Q: What does r²SCAN+rVV10 give for a B atom (in BCl2; bonded to 2 Cl, and to C of the surface) of reacted BCl3 (split into BCl2 (on C and Si) and Cl (on Si)) on bare 4H-SiC(11-20) (coverage 0.93 per nm²) (remark: other products may be lower)?
A: The minimum B–Cl bond length is 1.75 Å, the longest B-Cl bond distance is 1.84 Å, the adsorbate–surface B–C bond length is 1.52 Å and the vertical position with respect to the top non-H surface atom prior to adsorption is 1.2 Å.

Task: estimate the HSE06 on r²SCAN geometries result for an O atom (bonded to 1 In, 1 Ga and 2 Zn; 3.76 Å from the defect) at an O vacancy with two H 3.6 and 3.9 Å away (charge +2; as one H on metal and a hydroxyl; the missing O was bonded to 1 In and 3 Zn; the metals nearest to the vacant site are Zn at 1.7 Å, Zn at 2.2 Å, Zn at 2.2 Å, In at 2.5 Å and Zn at 3.0 Å) in In-Ga-Zn oxide (amorphous, 2:1:3 metal atomic ratio) (remark: such values missed their lab check; a learned potential made the glass).
Answer: C_Q (e²qQ/h) of ¹⁷O 1.87 MHz

Task: estimate the RPBE result for HBr adsorbed on bare WC(0001), ending in W (coverage 1.14 per nm², intact) (remark: at best metastable, as a reacted form is lower in r2SCAN+rVV10).
Answer: shortest Br(adsorbate)-W(surface) bond length 2.89 Å

Q: What does DFT (r2SCAN) give for La migration by the vacancy mechanism in MoN [Pnma] (on Mo's site, paired with a vacancy of Mo, axes b < c < a) (remark: not checked against measurements; the perfect host can distort, which makes this less sure; a structure wasn't relaxed in its final electronic state; activation energies built on it missed their lab check)?
A: The E_m along [010] is 3.48 eV, the upper estimate of the hopping barrier for two-dimensional migration within the (100) plane is 4.27 eV, the upper bound on the 3D migration barrier is 4.31 eV and the highest transition-state energy among the impurity hops, referenced to the ground-state impurity–vacancy complex is 0.18 eV.

Task: estimate the harmonic transition-state theory on RPBE//rev-vdW-DF2 result for the reaction HCl* → Cl* + H* on Si-terminated MnP-type RhSi(011) (axes b < a < c) precovered with 15.2 F per nm² (1.58 nm² surface supercell) (remark: the surface itself rearranges; the layer rearranges into a lower form than its reference; an adsorbed state may be short-lived; the layer has a lower arrangement that the search missed; may include a further rebuilding of the surface; the layer is metastable; only an estimate, as no saddle converged; may be too fast, as any rise to the separated fragments isn't counted; a reactant or product has no intact minimum).
Answer: base-10 logarithm of the per-site reverse rate constant in s⁻¹ at 300 °C and unit coverages 5.6

Task: estimate the ωB97M-V//r²SCAN+rVV10 result for the reaction Zr(SCH3)3* + F* → Zr vacancy + ZrF(SCH3)3(g) at a top Zr atom (originally bonded to 6 F; already out on the surface, 6.4 Å from its lattice site) on fluorine-terminated m-ZrO2(-111) with a F surface density of 18.0 nm⁻² (rebuilt surface, 1.33 nm² simulation cell) (remark: not checked against measurements; a state may be metastable; includes a rearrangement of the surface; the surface has many rebuilt forms, and lower ones may exist; the surface is metastable, as it has a lower form).
Answer: desorption energy of the etching product 3.71 eV

Q: What does B2GP-PLYP-D3(BJ)//ωB97X-D3(BJ) give for dissociative electron attachment to gas-phase WF5(NiPr2) yielding F⁻ and WF4(NiPr2) (remark: not checked against measurements)?
A: The thermodynamic threshold (T = 0 K) is 1.14 eV.

Task: estimate the DD-RSH-CAM result for an O_Se center in antimonselite (Sb2Se3) (4c site, 3-fold coordinated by antimony, average site–Sb distance 2.76 Å).
Answer: closest oxygen–antimony distance, charge state 0 1.99 Å and oxygen displacement from the lattice site in the 0 charge state 0.73 Å

Q: What does DFT (PBEsol) give for perovskite BaTiO3 with 2 Ca for Ba and 2 Hf for Ti in 8 formula units (one quasi-random cell, stress-free, space group Cm) (remark: not checked against measurements; its symmetry isn't settled)?
A: The lowest optical phonon frequency ω(Γ) for the 40-atom cell with no LO-TO correction is 23 cm^-1 and the highest Γ-point optical phonon frequency (40-atom cell, without LO-TO splitting) is 837 cm^-1.

Q: What does hybrid DFT (HSE06) give for a nearest-neighbor V_O–Ca_Y pair in C-type Y2O3 (charge 0, spin 1/2, on the Y site with 6 O at a mean 2.28 Å, about C1 symmetry, nucleus: O with 4 Y at 2.26 to 2.33 Å, 2.3 Å from the atom with the most spin)?
A: The ¹⁷O Fermi contact term is -8.76 MHz, the ¹⁷O dipolar hyperfine coupling T (A∥ = a_iso + 2T) is -1.85 MHz, the electric quadrupole interaction constant eQV_zz/h of O-17 is -0.99 MHz, the η is 0.57, the Voronoi spin population of the atom is 0.035 electrons and the integrated s spin density inside the atomic PAW sphere is 0.001 electrons.

Q: What does PBEsol on HSE06 geometries give for a Si dangling bond (backed by three Si, a centre of the Pb family) (charge -1; 0.7 Å into the Si from the interface; nearest its centre are Si at 0.0 Å, Si at 2.3 Å and Si at 2.3 Å) in a stack of SiO2/Si(111) (remark: atoms' shifts narrowly missed their lab check; one small model of the interface)?
A: The defect-induced Si 2p core-level binding-energy shift without final-state effects, for an individual atom 0.0 Å from the defect centre is -0.98 eV, the mean initial-state Si 2p core-level shift (CLS) in binding energy due to the defect for 2 atoms at 2.3 Å from its centre is -0.47 eV, the defect-induced Si 2p core-level binding-energy shift without final-state effects, for an individual atom 2.4 Å from the defect centre is -0.49 eV, the defect-induced O 1s core-level binding-energy shift without final-state effects, for an individual atom 3.2 Å from the defect centre is -0.38 eV, the defect-induced O 1s core-level binding-energy shift without final-state effects, for an individual atom 3.5 Å from the defect centre is -0.39 eV and the defect-induced Si 2p core-level binding-energy shift without final-state effects, for an individual atom 3.6 Å from the defect centre is -0.35 eV.

Task: estimate the ωB97M-V/SMD//B3LYP-D4 result for Si–N bond rupture upon H3PO4 attack on the silicon nitride model compound SiF3-NHSiF3 in aqueous media (extra explicit waters: 3, etchant: 1 M, mechanism: associative) (remark: this method missed its lab check; ωB97M-V's Si-N barriers are far below those from measured etch rates).
Answer: Gibbs free energy barrier at 25 °C (largest rise from the reactants or any preceding minimum) 43.5 kJ mol⁻¹ and per-bond log10 TST rate (rate in s⁻¹) for 1 M etchant at T = 25 °C 5.2